At the r²SCAN level, Hf_Y-Al_Y in cubic Y2O3 (space group Ia-3) (charge +1, C1 symmetry) (remark: the structure may be metastable in r2SCAN) shows an average distance between the defect Al atom and 3 neighboring O atoms of 1.830 angstrom and a total spin magnetic moment of 0 μ_B.
At the r²SCAN level, F at the Σ5 (001) twist grain boundary in fcc Cu (substituting for Cu 0.9 Å from the boundary plane, one solute atom per 0.64 nm²) (remark: this method missed its lab check) shows an E_seg vs. substitutional solute in bulk Cu (E_seg < 0: segregation favored) of -0.74 eV.
According to DD-RSH-CAM, the Sr_Be defect in α-BeO has a highest thermodynamically stable charge state of 2 e and a lowest thermodynamically stable charge state of -2 e.
At the rev-vdW-DF2//r2SCAN+rVV10 level, the removal of one surface atom as Ir(g) on initially bare Ir(111), after adsorbing 23.6 O per nm² (0.76 nm² cell) (remark: not checked against measurements; a rebuilt layer, which a real surface needn't reach; an upper bound; r2SCAN+rVV10's magnetism here may be an artefact) shows a removal energy at the easiest site found, with any ligands taken from the surface of 7.91 eV.